DFT results

Formula	Case	Theory	Mean Z* of Ta [e]	Mean Z* of Zr [e]	Mean Z* of Mg [e]	Mean Z* of O [e]
magnesium and tantalum co-doped tetragonal-phase ZrO2 (P42/nmc), at 6.25% and 12.5% of cation sites, respectively	cell and ions relaxed to zero stress, single Zr26Ta4Mg2O64 SQS cell	r²SCAN+rVV10	6.32	5.41	2.34	-2.67